Computed values

compound	method	remark	Ead, free-atom reference (negative for exothermic adsorption) [eV]
Ti/ML-MoS₂ (single adatom) at 1.5% biaxial tension	r2SCAN+rVV10	this method missed its lab check on metal adatoms; the adatom is metastable, as it's lower once it enters or rearranges the surface; functionals disagree on its spin	-2.541
a single Bi adatom on Mo(211)	PBEsol	the same calculation in r2SCAN+rVV10 missed its lab check on metal adatoms	-5.070
Mg_1 on Al(100)	r2SCAN+rVV10	this method missed its lab check on metal adatoms	-1.487
a single Sb adatom on Pt(100)	r2SCAN+rVV10	not checked against measurements	-6.004
single W adatom on Ta(110) with Ti in a quarter of its top layer	PBEsol	the same calculation in r2SCAN+rVV10 missed its lab check on metal adatoms; the added element's arrangement is assumed	-7.273
a single W adatom on Ag(111) under 3% of biaxial compression	PBEsol	the same calculation in r2SCAN+rVV10 missed its lab check on metal adatoms	-2.601
isolated H atom on a single MoSe₂ layer	HSE06+D3(BJ)//r2SCAN+rVV10	not checked against measurements	-1.098
In_1 on Mg(0001)	RPBE	the same calculation in r2SCAN+rVV10 missed its lab check on metal adatoms	-1.653
isolated tin adatom on TiN(111) with NH groups filling all nitrogen sites of the next growth layer	r2SCAN+rVV10	this method missed its lab check on metal adatoms; an idealized termination	-2.464
a single Co adatom on Ru(0001) with Ir in a quarter of its top layer	RPBE	the same calculation in r2SCAN+rVV10 missed its lab check on metal adatoms; the added element's arrangement is assumed	-3.482
Ni adatom on single-layer 1T-ZrS₂	r2SCAN+rVV10	this method missed its lab check on metal adatoms	-4.505
Zn_1 on Au(111)	PBEsol	the same calculation in r2SCAN+rVV10 missed its lab check on metal adatoms	-1.391
isolated Ta adatom on Cu(111) under 1.5% biaxial tensile strain	RPBE	the same calculation in r2SCAN+rVV10 missed its lab check on metal adatoms	-3.345
a single Ni adatom on Ti(0001) under 1.5% of biaxial compression	r2SCAN+rVV10	this method missed its lab check on metal adatoms	-4.507
adsorbed Mn monomer on compressively strained Ni(111) (1.5%, biaxial)	r2SCAN+rVV10	this method missed its lab check on metal adatoms	-3.421
Al_1 on Re(0001)	PBEsol	the same calculation in r2SCAN+rVV10 missed its lab check on metal adatoms	-4.240
a single Pb adatom on W(100)	r2SCAN+rVV10	this method missed its lab check on metal adatoms; the program warned about an electronic state; the slab's magnetism may be an artefact	-4.825
single lead adatom on the chlorine-terminated (111) surface of silicon (one chlorine atom per top-layer atom)	HSE06+D3(BJ)//r2SCAN+rVV10	the same calculation in r2SCAN+rVV10 missed its lab check on metal adatoms; D3's coefficients switch near this geometry	-1.075
a single Cl adatom on bare WC(0001), ending in W	rev-vdW-DF2	not checked against measurements	-4.600
a single Os adatom on bare NiSi(010), in the setting Pnma, whose b is the shortest axis	rev-vdW-DF2	the same calculation in r2SCAN+rVV10 missed its lab check on metal adatoms; the thin slab distorts; the surface is metastable, as it has a lower form	-8.212
Si₁/h-BN monolayer (single adatom)	r2SCAN+rVV10	not checked against measurements	-0.739
adsorbed Au monomer on compressively strained Ir(111) (3%, biaxial)	RPBE	the same calculation in r2SCAN+rVV10 missed its lab check on metal adatoms	-2.297
Os_1 on Fe(100)	RPBE	the same calculation in r2SCAN+rVV10 missed its lab check on metal adatoms	-5.888
a single Y adatom on Hf(0001)	r2SCAN+rVV10	this method missed its lab check on metal adatoms; the slab's magnetism may be an artefact	-4.628
isolated Sn atom on a single WSe₂ layer	PBEsol	the same calculation in r2SCAN+rVV10 missed its lab check on metal adatoms	-0.989
single Fe adatom on bare CoSi2(111), ending in a Si-Co-Si trilayer	rev-vdW-DF2	the same calculation in r2SCAN+rVV10 missed its lab check on metal adatoms	-5.397
isolated Ni adatom on clean wurtzite ZnO(10-10)	r2SCAN+rVV10	this method missed its lab check on metal adatoms; the adatom is metastable, as it's lower once it enters or rearranges the surface	-2.557
single silver adatom on a bare InP(110) surface	r2SCAN+rVV10	this method missed its lab check on metal adatoms	-1.956
Cr (isolated adatom) on ZrO₂ (monoclinic, bare (-111) face)	r2SCAN+rVV10	this method missed its lab check on metal adatoms	-1.342
Ni/ML-WS₂ (single adatom) at 3% biaxial tension	rev-vdW-DF2	the same calculation in r2SCAN+rVV10 missed its lab check on metal adatoms; the program warned about an electronic state	-3.276
isolated Zr adatom on clean anatase TiO₂(101)	HSE06+D3(BJ)//r2SCAN+rVV10	the same calculation in r2SCAN+rVV10 missed its lab check on metal adatoms; the adatom is metastable, as it's lower once it enters or rearranges the surface; the program warned about an electronic state	-5.618
a single Ni adatom on Nb(100)	PBEsol	the same calculation in r2SCAN+rVV10 missed its lab check on metal adatoms	-5.716